Simulation summary

Formula  Space group  System  Functional  Remark  Result
Li<sub>4</sub>NbO<sub>4</sub>  No. 87  +3% [100] uniaxial strain  PBEsol  -  strain energy per atom 2.135 meV atom⁻¹; σ (uniaxial, tension positive) 2.371 GPa
Sr<sub>2</sub>ZrRuO<sub>6</sub>  No. 87  -2% [001] uniaxial strain  MACE-MPA-0 (machine-learned potential)  -  strain energy per atom 4.093 meV atom⁻¹; σ (uniaxial, tension positive) -4.955 GPa
AlB<sub>3</sub>N<sub>3</sub>P  No. 8  (001) in-plane biaxial strain of +1%  PBEsol  -  strain energy per atom 2.144 meV atom⁻¹; half-trace of the in-plane stress tensor (compression negative) 3.626 GPa
PtZrSSe<sub>3</sub>  -  isolated sheet, -1.5% in-plane biaxial strain  PBE  -  strain energy per atom 4.861 meV atom⁻¹; mean normal membrane stress (tension positive) -1.290 N/m
MgCdZn<sub>2</sub>O<sub>4</sub>  No. 156  (0001) in-plane biaxial strain of -0.75%  PBEsol  -  strain energy per atom 0.874 meV atom⁻¹; half-trace of the in-plane stress tensor (compression negative) -1.282 GPa
In4GaSb5  R3m  +0.5% uniaxial strain along [11-20]  PET-OMAD-S (machine-learned potential)  -  strain energy per atom 0.140 meV atom⁻¹; σ (uniaxial, tension positive) 0.269 GPa
NiCu<sub>3</sub>  No. 47  -3.6% (001) biaxial strain, out-of-plane dimension fixed  PBE  doubtful  strain energy per atom 37.99 meV atom⁻¹
MgZnO<sub>2</sub>  No. 46  +2.25% [010] uniaxial strain  MACE-MPA-0 (machine-learned potential)  -  strain energy per atom 2.259 meV atom⁻¹; σ (uniaxial, tension positive) 2.569 GPa